We ran SCAN+rVV10 on the Na_Sr defect in SrY2O4 (strontium yttrium oxide) in I41/amd, #141 (1 out of 4) and found that its total spin moment m_s of the cell is 1 μB and its maximum site-projected spin moment is 0.095 μB.